formula	symmetry	method	calculated E$_{gap}$ [eV]
rhombohedral NaAu$_3$S$_2$	R-3m, No. 166	HSE06 with spin-orbit coupling	3.3